Calculated properties

B3PW91 predicts that NiAs-type BaO (P6₃/mmc) has a calculated energy band gap of 4.0 eV. In experiments on BaO (rocksalt, Fm-3m), the band gap is 4.0 eV.